Computed values

[r2SCAN meta-GGA] CaAuGa in Imm2: unscreened plasma frequency = 4.05 eV, root mean square (RMS) electron velocity on the Fermi surface = 5.41 ×10⁵ m/s, figure of merit ρ_0λ = 19.0 ×10⁻¹⁶ Ω m², minimum plasma frequency = 2.55 eV, largest principal value of ω_p = 5.22 eV, electrical resistivity times electron mean free path (ρ·λ) for transport along the best axis = 13.0 ×10⁻¹⁶ Ω m²
[r2SCAN meta-GGA] NiCo₂Te₄ in C2/m: unscreened plasma frequency = 2.69 eV, root mean square (RMS) electron velocity on the Fermi surface = 3.88 ×10⁵ m/s, figure of merit ρ_0λ = 28.3 ×10⁻¹⁶ Ω m², minimum plasma frequency = 1.99 eV, largest principal value of ω_p = 3.39 eV, electrical resistivity times electron mean free path (ρ·λ) for transport along the best axis = 18.6 ×10⁻¹⁶ Ω m²
[r2SCAN meta-GGA] TaCoNi₄ in F-43m: unscreened plasma frequency = 2.55 eV, root mean square (RMS) electron velocity on the Fermi surface = 2.51 ×10⁵ m/s, figure of merit ρ_0λ = 21.1 ×10⁻¹⁶ Ω m², current spin polarization = 40 %
[r2SCAN meta-GGA] Sc₅Sn₂Sb in I4/mcm: unscreened plasma frequency = 2.11 eV, root mean square (RMS) electron velocity on the Fermi surface = 2.23 ×10⁵ m/s, figure of merit ρ_0λ = 27.1 ×10⁻¹⁶ Ω m², minimum plasma frequency = 1.70 eV, largest principal value of ω_p = 2.29 eV, electrical resistivity times electron mean free path (ρ·λ) for transport along the best axis = 24.1 ×10⁻¹⁶ Ω m²
[r2SCAN meta-GGA] La2IrAgAl in P21/m: unscreened plasma frequency = 2.80 eV, root mean square (RMS) electron velocity on the Fermi surface = 3.18 ×10⁵ m/s, figure of merit ρ_0λ = 22.0 ×10⁻¹⁶ Ω m², minimum plasma frequency = 2.38 eV, largest principal value of ω_p = 3.33 eV, electrical resistivity times electron mean free path (ρ·λ) for transport along the best axis = 16.3 ×10⁻¹⁶ Ω m²
[r2SCAN meta-GGA] Sr₂Pd₁₂Ga₇ in P-6: unscreened plasma frequency = 2.72 eV, root mean square (RMS) electron velocity on the Fermi surface = 3.85 ×10⁵ m/s, figure of merit ρ_0λ = 27.2 ×10⁻¹⁶ Ω m², minimum plasma frequency = 2.57 eV, largest principal value of ω_p = 2.99 eV, electrical resistivity times electron mean free path (ρ·λ) for transport along the best axis = 23.6 ×10⁻¹⁶ Ω m²
[r2SCAN meta-GGA] TbCuSi in P6₃/mmc: unscreened plasma frequency = 2.89 eV, root mean square (RMS) electron velocity on the Fermi surface = 3.74 ×10⁵ m/s, figure of merit ρ_0λ = 28.2 ×10⁻¹⁶ Ω m², minimum plasma frequency = 1.94 eV, largest principal value of ω_p = 3.27 eV, electrical resistivity times electron mean free path (ρ·λ) for transport along the best axis = 23.1 ×10⁻¹⁶ Ω m²
[r2SCAN+U] BaW₆O₁₈ in C2/m: unscreened plasma frequency = 3.01 eV, root mean square (RMS) electron velocity on the Fermi surface = 6.43 ×10⁵ m/s, figure of merit ρ_0λ = 36.2 ×10⁻¹⁶ Ω m², minimum plasma frequency = 0.29 eV, largest principal value of ω_p = 4.62 eV, electrical resistivity times electron mean free path (ρ·λ) for transport along the best axis = 16.4 ×10⁻¹⁶ Ω m²
[r2SCAN meta-GGA] Ba₆Ag₅Zn in Cmmm: unscreened plasma frequency = 3.54 eV, root mean square (RMS) electron velocity on the Fermi surface = 4.08 ×10⁵ m/s, figure of merit ρ_0λ = 17.2 ×10⁻¹⁶ Ω m², minimum plasma frequency = 3.37 eV, largest principal value of ω_p = 3.75 eV, electrical resistivity times electron mean free path (ρ·λ) for transport along the best axis = 15.7 ×10⁻¹⁶ Ω m²
[r2SCAN meta-GGA] Tm₂Cr₂C₃ in C2/m: unscreened plasma frequency = 2.16 eV, root mean square (RMS) electron velocity on the Fermi surface = 2.57 ×10⁵ m/s, figure of merit ρ_0λ = 28.0 ×10⁻¹⁶ Ω m², minimum plasma frequency = 1.48 eV, largest principal value of ω_p = 2.99 eV, electrical resistivity times electron mean free path (ρ·λ) for transport along the best axis = 15.0 ×10⁻¹⁶ Ω m²
[r2SCAN+rVV10] Ba₂ScSnSe₅ in Cmc2₁: unscreened plasma frequency = 1.82 eV, root mean square (RMS) electron velocity on the Fermi surface = 3.11 ×10⁵ m/s, figure of merit ρ_0λ = 51.5 ×10⁻¹⁶ Ω m², minimum plasma frequency = 0.24 eV, largest principal value of ω_p = 2.47 eV, electrical resistivity times electron mean free path (ρ·λ) for transport along the best axis = 30.2 ×10⁻¹⁶ Ω m²
[r2SCAN meta-GGA] CaRhZn₄ in Pmma: unscreened plasma frequency = 4.05 eV, root mean square (RMS) electron velocity on the Fermi surface = 5.60 ×10⁵ m/s, figure of merit ρ_0λ = 17.8 ×10⁻¹⁶ Ω m², minimum plasma frequency = 3.09 eV, largest principal value of ω_p = 4.96 eV, electrical resistivity times electron mean free path (ρ·λ) for transport along the best axis = 12.0 ×10⁻¹⁶ Ω m²
[r2SCAN+rVV10] PdSnTe₃ in P2₁/m: unscreened plasma frequency = 2.65 eV, root mean square (RMS) electron velocity on the Fermi surface = 4.66 ×10⁵ m/s, figure of merit ρ_0λ = 35.2 ×10⁻¹⁶ Ω m², minimum plasma frequency = 2.56 eV, largest principal value of ω_p = 2.80 eV, electrical resistivity times electron mean free path (ρ·λ) for transport along the best axis = 32.3 ×10⁻¹⁶ Ω m²
[r2SCAN meta-GGA] LaCuAl₂ in Cmcm: unscreened plasma frequency = 4.25 eV, root mean square (RMS) electron velocity on the Fermi surface = 4.85 ×10⁵ m/s, figure of merit ρ_0λ = 13.7 ×10⁻¹⁶ Ω m², minimum plasma frequency = 2.89 eV, largest principal value of ω_p = 4.87 eV, electrical resistivity times electron mean free path (ρ·λ) for transport along the best axis = 10.4 ×10⁻¹⁶ Ω m²
[r2SCAN meta-GGA] La₆CoRu in R-3: unscreened plasma frequency = 2.39 eV, root mean square (RMS) electron velocity on the Fermi surface = 2.93 ×10⁵ m/s, figure of merit ρ_0λ = 27.0 ×10⁻¹⁶ Ω m², minimum plasma frequency = 2.27 eV, largest principal value of ω_p = 2.61 eV, electrical resistivity times electron mean free path (ρ·λ) for transport along the best axis = 23.2 ×10⁻¹⁶ Ω m²
[r2SCAN+rVV10] Mn₂Se₃ in R-3m: unscreened plasma frequency = 2.86 eV, root mean square (RMS) electron velocity on the Fermi surface = 5.35 ×10⁵ m/s, figure of merit ρ_0λ = 34.0 ×10⁻¹⁶ Ω m², minimum plasma frequency = 2.03 eV, largest principal value of ω_p = 3.20 eV, electrical resistivity times electron mean free path (ρ·λ) for transport along the best axis = 28.3 ×10⁻¹⁶ Ω m²
[r2SCAN meta-GGA] ScHf3Ir4 in Pmmm: unscreened plasma frequency = 5.26 eV, root mean square (RMS) electron velocity on the Fermi surface = 5.16 ×10⁵ m/s, figure of merit ρ_0λ = 10.3 ×10⁻¹⁶ Ω m², minimum plasma frequency = 3.99 eV, largest principal value of ω_p = 7.08 eV, electrical resistivity times electron mean free path (ρ·λ) for transport along the best axis = 5.78 ×10⁻¹⁶ Ω m²
[r2SCAN meta-GGA] CoNi₅Al₆ in Cmmm: unscreened plasma frequency = 5.04 eV, root mean square (RMS) electron velocity on the Fermi surface = 5.73 ×10⁵ m/s, figure of merit ρ_0λ = 12.0 ×10⁻¹⁶ Ω m², minimum plasma frequency = 4.45 eV, largest principal value of ω_p = 5.39 eV, electrical resistivity times electron mean free path (ρ·λ) for transport along the best axis = 10.4 ×10⁻¹⁶ Ω m²
[r2SCAN meta-GGA] Ca₂LaNi₈Pt in R-3m: unscreened plasma frequency = 2.86 eV, root mean square (RMS) electron velocity on the Fermi surface = 2.81 ×10⁵ m/s, figure of merit ρ_0λ = 18.4 ×10⁻¹⁶ Ω m², minimum plasma frequency = 2.81 eV, largest principal value of ω_p = 2.89 eV, electrical resistivity times electron mean free path (ρ·λ) for transport along the best axis = 18.0 ×10⁻¹⁶ Ω m²
[r2SCAN meta-GGA] Y₂FeZn in P4/mmm: unscreened plasma frequency = 4.02 eV, root mean square (RMS) electron velocity on the Fermi surface = 3.72 ×10⁵ m/s, figure of merit ρ_0λ = 13.6 ×10⁻¹⁶ Ω m², minimum plasma frequency = 3.86 eV, largest principal value of ω_p = 4.10 eV, electrical resistivity times electron mean free path (ρ·λ) for transport along the best axis = 12.9 ×10⁻¹⁶ Ω m²
[r2SCAN+rVV10] Na2Cu2Te3 in C2/m: unscreened plasma frequency = 2.32 eV, root mean square (RMS) electron velocity on the Fermi surface = 3.76 ×10⁵ m/s, figure of merit ρ_0λ = 36.3 ×10⁻¹⁶ Ω m², minimum plasma frequency = 0.98 eV, largest principal value of ω_p = 3.32 eV, electrical resistivity times electron mean free path (ρ·λ) for transport along the best axis = 17.9 ×10⁻¹⁶ Ω m²
[r2SCAN meta-GGA] Sc₄Rh₃ in R-3m: unscreened plasma frequency = 3.69 eV, root mean square (RMS) electron velocity on the Fermi surface = 3.98 ×10⁵ m/s, figure of merit ρ_0λ = 15.5 ×10⁻¹⁶ Ω m², minimum plasma frequency = 3.53 eV, largest principal value of ω_p = 3.99 eV, electrical resistivity times electron mean free path (ρ·λ) for transport along the best axis = 13.3 ×10⁻¹⁶ Ω m²
[r2SCAN meta-GGA] Pd₅AgS in P4/mmm: unscreened plasma frequency = 4.16 eV, root mean square (RMS) electron velocity on the Fermi surface = 4.96 ×10⁵ m/s, figure of merit ρ_0λ = 14.9 ×10⁻¹⁶ Ω m², minimum plasma frequency = 3.83 eV, largest principal value of ω_p = 4.77 eV, electrical resistivity times electron mean free path (ρ·λ) for transport along the best axis = 10.9 ×10⁻¹⁶ Ω m²
[r2SCAN meta-GGA] RhPdCuGa in F-43m: unscreened plasma frequency = 5.29 eV, root mean square (RMS) electron velocity on the Fermi surface = 8.70 ×10⁵ m/s, figure of merit ρ_0λ = 15.3 ×10⁻¹⁶ Ω m²